Formula  Theory  Spacing [Å]
Ag (001) bonded to β-gallia-structured Ga<sub>2</sub>O<sub>3</sub> (100)  r2SCAN+rVV10  2.54